Computed values

3R-NbSe2, sheet, 2-layer
functional: PBE+D3(BJ)
cleavage energy: 0.62 J/m2